Computed values

- K2NiF4-type ZrBa2O4: DD-r2SCANH with spin-orbit coupling excess of the least direct gap over the band gap by DD-r2SCANH 0.16 eV
- GaTi3C in Cmcm, No. 63, Cu as a dilute alloying solute: r2SCAN meta-GGA heat of solution of Cu -0.10 eV, heat of solution of Cu at saturation 0.22 eV, change of volume by one atom of Cu -2.2 Å³, excess of the heat at saturation over that from the element 0.32 eV
- Ti2Fe3Li5O10 in P1, No. 1: r2SCAN+U shear modulus 74 GPa, Young's modulus 186 GPa
- IrNbB3 in Cmcm, No. 63, neutral missing Nb atom: r2SCAN meta-GGA change of the net moment by a vacancy 0.00 μB